Calculated properties

formula & space group & system & method & remark & result \\
\hline
MnMoNb$_{4}$(213) surface & P4/mmm, no. 123 & no spin & r²SCAN & - & surface formation energy 2.79 J m-2 \\
CuLuAs$_{2}$ & P4/nmm, no. 129 & - & PBEsol & - & line resistivity at 8 nm linewidth and 300 K (square cross-section) 30.4 μΩ-cm \\
AlV$_{2}$B$_{6}$ & P6/mmm, no. 191 & wavelength: 633, thickness: 10 & PBEsol & - & minimum plasma energy over polarizations 3.78 eV; intermediate principal plasma energy normalized to the largest 1; R at 633 nm 57 %; −Re(ε)/Im(ε) at a wavelength of 633 nm 0.15; lightness index L* 79; red–green coordinate a* 0.00 \\
AlGaN$_{2}$ & Pna2$_{1}$, no. 33 & - & r²SCAN & - & bulk modulus 204 GPa \\
In$_{2}$Bi$_{4}$S$_{9}$ & P$\bar{3}$c1, no. 165 & - & r2SCAN's bands fitted to HSE06's (with spin-orbit coupling) & - & band-gap energy of the bands employed, from HSE06 with spin-orbit coupling (SOC) 0.86 eV \\
Ca$_{5}$Si$_{2}$Sb & I4/mcm, no. 140 & - & PBEsol & - & mass per unit volume 2.91 g/cm³; energy relative to competing phases -30 meV atom⁻¹; density of states at the Fermi level 0.37 per eV per atom \\
CaTiO3 & R-3c & - & B3LYP & without LO-TO splitting & highest phonon wavenumber at q = 0 (without LO–TO splitting) 828 cm^-1 \\
SnSr$_{6}$O$_{8}$ & Fm$\bar{3}$m, no. 225 & - & Boltzmann equation in the hybrid HSE06 & - & fractional contribution of the wave-like channel to κ$_{ph}$ at T = 300 K (BTE, HSE06 force constants) 6.92 %; ratio of largest to smallest principal lattice thermal conductivity at 300 K from the phonon Boltzmann equation at the HSE06 level 1.00; phonon thermal conductivity κ$_{ph}$ at 300 K in the direction of poorest heat conduction, calculated with HSE06 5.04 W/(m K); mean ratio of phonon linewidth to phonon frequency at 300 K from the Boltzmann equation with HSE06 force constants 2.80 %; average lattice thermal conductivity at 300 K from the Boltzmann transport equation (HSE06) 5.04 W/(m K) \\